DFT (r2SCAN) gives Ta₃Bi₂S₆ (tantalum bismuth sulfide) (space group P6₃/mcm) a lattice parameter a of 5.747 Å and a cell parameter along the c axis of 17.44 Å. DFT (r2SCAN) predicts that neutral antisite La on the Y sublattice (site 1 of 2) in La₂Y₃ScTe₆ (lanthanum yttrium scandium telluride) (space group P1̄) (36 atoms/cell) has a mean outward relaxation of the nearest neighbours around the defect of 0.102 Å and a maximum host-atom displacement of 0.118 Å. MS-PBEl gives Zn substituting for Al in K2H2AlOF5 (space group Cmcm) (1 in 4) a computed width of the largest electronic gap close to EF of 6.462 eV and a computed HOMO-LUMO gap of 0.364 eV. DFT (PBEsol) predicts that a S atom occupying a N lattice site in antiperovskite copper palladium nitride (1 of 8 replaced) has a density of states within about 0.4 eV of the Fermi energy of 0.167 states/eV per atom. optB88-vdW predicts that a Sn atom occupying an As lattice site (6-fold site) in Sr₂CdAs₂ (strontium cadmium arsenide) (space group Cmc2₁) (1 of 12 replaced) (remark: doubtful: the moment doesn't fit the electron count, so bands are partly filled on this k-mesh) has a total magnetic moment per cell of 0.665 μB and a max. atomic spin moment ms of 0.217 μB. r2SCAN+SOC gives Bi substituting for Sn (site 3 of 3) in MgLa2Pt3Sn4 (space group C222) (1 in 12) (remark: doubtful: it includes the strain energy of another functional's geometry) a substitutional energy of 0.34 eV. hybrid DFT (HSE06) gives intermetallic YNiSn (space group P31m) a density of states within about 0.4 eV of the Fermi energy of 0.310 states/eV per atom. DFT (PBEsol) gives a (110)-oriented surface of CaScHf₂N₄ (calcium scandium hafnium nitride) (space group Imma) (6.9 Å thick film) a γ_surf of 1.37 J m-2.